Calculated properties

crystal & space group & system & theory & remark & result \\
\hline
amorphous In-Ga-Zn-O (In:Ga:Zn = 3:1:1) & - & O atom (neighbours Ga at 1.88 Å (which has 3 O), In at 2.07 Å (5 O), In at 2.10 Å (6 O); 2.94 Å from the defect) at an O vacancy (charge 0; the missing O was bonded to 2 In, 1 Ga and 1 Zn; nearest metals Ga at 1.4 Å, In at 2.0 Å, In at 2.2 Å, Zn at 2.6 Å and Ga at 3.2 Å) & r2SCAN with a full core hole & such values missed their lab check; a learned potential made the glass; it may ionize in a larger cell & defect-induced shift of the same atom's O K-edge onset -0.69 eV; O K-edge XAS spectral centroid relative to that of the same atom in the absence of the defect 0.16 eV \\
4H-SiC(0001) surface with each topmost Si atom terminated by one OH group & - & band of the Si-O stretch of OH bonded to Si (the lower in wavenumber of 2 such; 6 modes per cell) at the reacting site before the step O-H* + Hf(NMe2)4 → O-Hf(NMe2)3* + HNMe2, 1.0 nm² cell & rev-vdW-DF2 & an idealized termination & mean bond distance of the stretching bonds 1.670 Å \\
amorphous In-Ga-Zn-O (In:Ga:Zn = 1:4:1) & - & O atom (bonded to 1 In and 3 Ga; 3.07 Å from the defect) at an O vacancy holding one H (charge +1; as H on metal; the missing O was bonded to 1 In, 1 Ga and 1 Zn; nearest metals Ga at 1.9 Å, In at 2.1 Å, Zn at 2.2 Å, Ga at 3.5 Å and Zn at 3.6 Å) & HSE06 on r2SCAN geometries & such values missed their lab check; a learned potential made the glass & C_Q (e²qQ/h) of ¹⁷O 3.01 MHz \\
Ti & P6$_{3}$/mmc & He interstitial, under 1 bar of He, if no compound forms & RPBE on rescaled r2SCAN geometries & not checked against measurements & base-10 logarithm of the solid solubility of helium at 100 °C in atoms per matrix atom -47.4; base-10 logarithm of the solid solubility of helium at 400 °C in atoms per matrix atom -29.0; base-10 logarithm of the solid solubility of helium at 800 °C in atoms per matrix atom -20.4 \\
•N≡Ga3 dangling bond with an added H, near the interface of Al$_{2}$SiO$_{5}$ on GaN(0001) & - & 1.2 Å into the GaN from interface 2, the N face, (000-1), of GaN against Al2SiO5 & HSE & one site in one model; a metastable level; a lower structure may be missing; involves a charge at which the stack's own anions bond to each other; the carrier is trapped on other atoms nearby; this method missed its lab check & +2/+1 trap level above the GaN valence band edge 0.18 eV \\
Ga$_{2}$O$_{3}$ glass & - & reaction Ga-O + NH3 → Ga-NH2 + H-O of one molecule with one Ga-O bond, at one 1.78 Å bond picked for a low transition state, with the attacked Ga bonded to 4 O, and the leaving O to 2 Ga at an angle of 140° to the bond & PBE0-D3(BJ) on r2SCAN+rVV10 geometries & not checked against measurements; a learned potential made the glass; other bonds change too; the search is unsure in glasses with a metal & ΔE(free molecule + empty glass → pre-reaction complex) -0.13 eV \\
a Ga vacancy near the interface of SiO2 on the polar faces of Al0.25Ga0.75N & - & 5.8 Å into the Al0.25Ga0.75N from interface 1, the metal face, (0001), of Al0.25Ga0.75N against SiO2, at a site bonded to 4 N & HISS & one site in one model; a metastable level in HSE06; the defect moves or rebonds away from this site; includes a wider rearrangement of the stack; not converged with the cell's size; an unsure charge correction; a broken-symmetry spin state; the same calculation in HSE06 missed its lab check & +3/+1 trap level above the Al$_{0.25}$Ga$_{0.75}$N valence band edge 1.11 eV \\
Ge(111):H, one H on each top Ge atom, after substituting Br for 2.4 H per nm² & - & removal of one surface atom as GeBr2(g), 1.25 nm² cell & rev-vdW-DF2//r2SCAN+rVV10 & not checked against measurements; an upper bound & removal energy at the easiest site found, with any ligands taken from the surface 3.81 eV \\